Simulation summary

At the rev-vdW-DF2//r2SCAN+rVV10 level, the reaction MoOF4 → MoOF3* + F* at a full inhibitor layer of butanethiol (bound by BuSH → C4H9S* + ½ H2; 6.1 per nm²) on bare W(110) (1.48 nm² cell) (remark: not checked against measurements; the top may be a constrained point on the way into the layer) shows a transition-state energy referenced to the reactants at infinite separation of 1.00 eV and an increase in TS energy caused by the inhibitor, relative to the uninhibited surface, each at its best site of 4.49 eV. At the rev-vdW-DF2//r2SCAN+rVV10 level, the reaction HfCp2Me2 → C12H15Hf* + H* (by C-H scission; HfCp2Me2 = bis(cyclopentadienyl)dimethylhafnium) at a full inhibitor layer of 3-hexyne (bound by hexyne → C6H9* + ½ H2; 3.2 per nm²) on bare Ru(0001) (1.57 nm² cell) (remark: not checked against measurements; the inhibitors move aside, over an unknown barrier) shows a transition-state energy referenced to the reactants at infinite separation of 2.34 eV, an activation barrier from the adsorbed state of 2.92 eV, an increase in TS energy caused by the inhibitor, relative to the uninhibited surface, each at its best site of 3.37 eV and a ΔEr for forming the adsorbed products from the non-interacting reactants of 1.44 eV. According to optB88-vdW//r2SCAN+rVV10, the reaction [C8H17O3P]H* + MoCl5 → [C8H17O3P]MoCl4* + HCl at a full inhibitor layer of octylphosphonic acid (bound by OctPO3H2 → PC8H18O3* + ½ H2; 5.0 per nm²) on bare TiN(100) (1.78 nm² cell) (remark: not checked against measurements; a higher saddle may lie on the way) has a transition-state energy referenced to the reactants at infinite separation of 0.55 eV. According to optB88-vdW//r2SCAN+rVV10, the reaction O-[C3H9Si]* + Cu(hfac)2 → O-Cu(hfac)* + [C3H9Si]hfac (Cu(hfac)2 = bis(hexafluoroacetylacetonato)copper) at a full inhibitor layer of (dimethylamino)trimethylsilane (bound by SiMe3(NMe2) + H* → SiC3H9* + C2H7N; 0.7 per nm²) on amorphous SiO₂ with a methylated surface, used as a model of SiOCH, having 2.8 Si-CH₃ and 1.4 OH per square nanometer (supercell area of 1.45 nm²) (remark: not checked against measurements; an unconfirmed saddle; one patch of a glass that a learned potential made; the slab may have a lower form) has a transition-state energy referenced to the reactants at infinite separation of 0.72 eV.